## ordered NiP<sub>0.5</sub>As<sub>0.5</sub> in P-6m2, (11-20) facet, 8.7-Å-thick slab
DFT (r2SCAN) results
work function: 5.1 eV

## ordered In<sub>0.25</sub>Al<sub>0.75</sub>N in Cm
DFT-PBEsol results
lattice constant a: 11.78 Å
lattice constant b: 3.206 Å
lattice constant c: 5.575 Å
density: 4.491 g/cm³
mean distance to the nearest neighbour: 1.921 Å
β of the conventional cell: 117.8 °

## ordered ZnTe<sub>0.25</sub>Se<sub>0.75</sub> in P-43m
MACE-MPA-0 (machine-learned potential) results
shear modulus (Hill average): 23.65 GPa
Young's modulus (Hill average): 61.72 GPa
highest zone-centre vibration of the computed cell: 186.2 cm⁻¹
energy of mixing from ZnTe and ZnSe in the F-43m structure: 25.78 meV/atom
Poisson's ratio (Hill average): 0.305
longitudinal speed of sound in a polycrystal: 4.047 km/s

## SnPtS2Se2 in Pm, neutral Se vacancy (site 2 of 4), 24-atom cell
PBE+D3(BJ) results
computed widest gap near the Fermi level: 0.226 eV
computed gap between filled and empty levels: 0.226 eV

## BaH<sub>2</sub> in Pnma, (010) facet, 6.2-Å-thick slab
DFT-PBE results
ionization energy: 3.6 eV

## ordered In<sub>0.5</sub>Ga<sub>0.5</sub>Se in Cm, two-dimensional structure, 1-layer
MACE-MPA-0+D3(BJ) (machine-learned potential) results
formation energy: -0.5 eV/atom

## SiGe2N4 in Imma
HSE06@PBE results
computed band gap: 3.6 eV

## PbSnS<sub>2</sub> in P4/mmm
MACE-MPA-0 (machine-learned potential) results
highest zone-centre vibration of the computed cell: 125.8 cm⁻¹

## GaInO<sub>3</sub> in R32, neutral Ga<sub>In</sub> center, simulation box of 40 atoms
HSE06@PBE results
computed widest gap near the Fermi level: 2.880 eV
computed gap between filled and empty levels: 2.880 eV
observed: undoped GaInO3 (β-Ga2O3 type, C2/m): band gap = 3.3 eV (approximate)

## SnSSe in P3m1, sheet, 1 layer
DFT (LDA) results
remark: doubtful
electron affinity: 5.6 eV

## MoTe2 in P21/m, In substituting for Mo (site 1 of 2), 25% In
DFT (r2SCAN) results
density of states within about 0.4 eV of the Fermi level: 0.456 states/eV per atom

## RuNiSi2 in Pmn21, (100) surface, 6.0 Å film
r2SCAN+rVV10 results
remark: doubtful: it includes the strain energy of another functional's geometry
surface energy: 2.4 J/m2

## orthorhombic TiYO<sub>3</sub>
RPBE results
remark: doubtful: it includes the strain energy of another functional's geometry
formation energy: -3.0 eV/atom

## GeBi<sub>2</sub>Te<sub>4</sub> in R-3m, two-dimensional structure, 1-layer
SevenNet-l3i5 (machine-learned potential) results
remark: doubtful: it includes the strain energy of another functional's geometry
formation energy: -0.2 eV/atom

## L10 FeNi, (110) facet, 8.7-Å-thick slab
DFT-PBE results
density of states within about 0.2 eV of the Fermi level: 0.852 states/eV per atom
largest spin moment on one atom: 3.050 μB

## ordered InP<sub>0.25</sub>As<sub>0.25</sub>Sb<sub>0.5</sub> in Pm
PET-OMat-S+D3(BJ) (machine-learned potential) results
volume: 31 Å³/atom

## ordered Ba<sub>0.5</sub>Sr<sub>0.5</sub>TiO<sub>3</sub> in I4mm
LAK results
remark: doubtful: it includes the strain energy of another functional's geometry
formation energy: -3.5 eV/atom

## ordered MoSe<sub>1.5</sub>Te<sub>0.5</sub> in P3m1, neutral v<sub>Se</sub> center (site 3 of 3), simulation box of 24 atoms
PBE+D3(BJ) results
mean outward shift of the defect site's first shell of neighbours: -0.036 Å
largest shift of a host atom: 0.047 Å

## PdTe<sub>2</sub>, slab cut parallel to the (10-10) plane, ≈10-Å-thick layer
DFT (r2SCAN) results
work function: 4.9 eV

## fcc Ni, (111) facet, 10.2-Å-thick slab
DFT-PBE results
work function: 5.0 eV
observed: work function = 5.2 eV ((111) face)

## Ca3MgCdO5 in Imm2
DFT-PBEsol results
volume: 13 Å³/atom

## AlY<sub>2</sub>Si<sub>2</sub> in C2/m, neutral Al<sub>Y</sub> center, 35-atom supercell, elemental reference states
DFT (r2SCAN) results
formation energy: 3.2 eV

## Mo<sub>4</sub>Ti<sub>3</sub> in C2/m
optB88-vdW results
computed band gap: 0.0 eV

## LiGeSi in R3m, (11-20) facet, 11.6-Å-thick slab
PET-MAD-S 1.6 (machine-learned potential) results
surface energy: 1.1 J/m2

## CdI2-type FeBr<sub>2</sub> in P-3m1, two-dimensional structure, thickness of 2 layers
rev-vdW-DF2 results
density of states within about 0.2 eV of the Fermi level: 0.940 states/eV per atom
spin polarisation near the Fermi level: -100 %
largest spin moment on one atom: 3.452 μB

## HgZnSSe in P3m1, (11-20) surface, 4.0 Å film
DFT-PBEsol results
mean distance to the nearest neighbour: 2.354 Å
distance between the film's outermost nuclei: 2.907 Å
shortest distance between two atoms: 2.237 Å

## MoW<sub>2</sub> in C2/m, (110) facet, 9.0-Å-thick slab
DFT-PBEsol results
computed band gap: 0.0 eV

## NbTi<sub>2</sub>Mn<sub>3</sub>P<sub>6</sub> in P-31m
revTPSS results
density of states within about 0.4 eV of the Fermi level: 0.646 states/eV per atom
spin polarisation near the Fermi level: -20.03 %
largest spin moment on one atom: 2.629 μB

## RhGe in Pnma, (001) facet, 13.0-Å-thick slab
DFT-PBE results
work function: 4.5 eV

## ZnPd<sub>4</sub>Mn in P2<sub>1</sub>/m, neutral v<sub>Pd</sub> center (next to 1 Mn, 8 Pd and 4 Zn), simulation box of 24 atoms
DFT-PBE results
remark: not the ground state
density of states within about 0.4 eV of the Fermi level: 0.431 states/eV per atom
spin polarisation near the Fermi level: 1.79 %
net spin moment of the cell: 18.66 μB
largest spin moment on one atom: 3.974 μB

## Nb4CNS2 in P-3m1
MACE-MPA-0 (machine-learned potential) results
lowest optical phonon at the zone centre (negative if imaginary): 78.94 cm⁻¹

## Al<sub>2</sub>NiCo in P4/mmm, (110) facet, 6.1-Å-thick slab
DFT-PBE results
mean distance to the nearest neighbour: 2.451 Å
distance between the film's outermost nuclei: 4.263 Å
shortest distance between two atoms: 2.405 Å